r²SCAN+U gives BaYNiO4 (I4mm, #107) a colour CIELAB (L*) of 41, a colour CIELAB (a*) of -2, a colour CIELAB (b*) of 2 and a colour CIELAB (C*) of 3. r2SCAN gives Mg3In3Sn2 (Pmmm) a colour CIELAB (L*) of 94, a colour CIELAB (a*) of -1, a colour CIELAB (b*) of 2 and a colour CIELAB (C*) of 2. r2SCAN gives NbPtCuZn (F-43m, #216) a colour CIELAB (L*) of 79, a colour CIELAB (a*) of -2, a colour CIELAB (b*) of 8 and a colour CIELAB (C*) of 9. r2SCAN predicts that Ba2ZnIn (P4/mmm, #123) has a colour CIELAB (L*) of 83, a colour CIELAB (a*) of -2, a colour CIELAB (b*) of 2 and a colour CIELAB (C*) of 3. r2SCAN predicts that LaAgAl6 (P4/mmm, #123) has a colour CIELAB (L*) of 81, a colour CIELAB (a*) of 0.00, a colour CIELAB (b*) of -4 and a colour CIELAB (C*) of 4. r2SCAN gives YCu2Zn2 (P4/nmm, #129) a colour CIELAB (L*) of 89, a colour CIELAB (a*) of -4, a colour CIELAB (b*) of 24 and a colour CIELAB (C*) of 24. r²SCAN+rVV10 gives KTl2RuBr8 (P2/m) a colour CIELAB (L*) of 45, a colour CIELAB (a*) of -3, a colour CIELAB (b*) of 1 and a colour CIELAB (C*) of 3. r²SCAN+rVV10 predicts that WMo3Te2Se2S4 (P3m1, #156) has a colour CIELAB (L*) of 70, a colour CIELAB (a*) of -1, a colour CIELAB (b*) of -4 and a colour CIELAB (C*) of 4. r2SCAN predicts that YTa6Sn6 (P6/mmm, #191) has a colour CIELAB (L*) of 75, a colour CIELAB (a*) of 2, a colour CIELAB (b*) of 3 and a colour CIELAB (C*) of 3. r2SCAN gives LaZrP2 (R-3m) a colour CIELAB (L*) of 67, a colour CIELAB (a*) of -5, a colour CIELAB (b*) of -1 and a colour CIELAB (C*) of 5. r2SCAN gives Ca2Ni3AgSb4 (P-4m2) a colour CIELAB (L*) of 64, a colour CIELAB (a*) of 11, a colour CIELAB (b*) of -9 and a colour CIELAB (C*) of 14. r2SCAN gives Fe5Ni2 (I4/mmm, #139) a colour CIELAB (L*) of 81, a colour CIELAB (a*) of 0.00, a colour CIELAB (b*) of 4 and a colour CIELAB (C*) of 4. r2SCAN predicts that BaCrCoP2 (I-4m2, #119) has a colour CIELAB (L*) of 69, a colour CIELAB (a*) of -1, a colour CIELAB (b*) of 5 and a colour CIELAB (C*) of 5. r2SCAN predicts that Ca2Rh3Ga5 (Ibam, #72) has a colour CIELAB (L*) of 78, a colour CIELAB (a*) of 1, a colour CIELAB (b*) of 6 and a colour CIELAB (C*) of 6. r2SCAN predicts that Ir2InSi2 (I4/mmm) has a colour CIELAB (L*) of 71, a colour CIELAB (a*) of 3, a colour CIELAB (b*) of -7 and a colour CIELAB (C*) of 8. r2SCAN predicts that Ti6WRu5 (Immm) has a colour CIELAB (L*) of 83, a colour CIELAB (a*) of -1, a colour CIELAB (b*) of 2 and a colour CIELAB (C*) of 2.